Computed values

LaThPa8 in P4/nmm, #129 by r²SCAN → mean atomic volume 27 Å^3/atom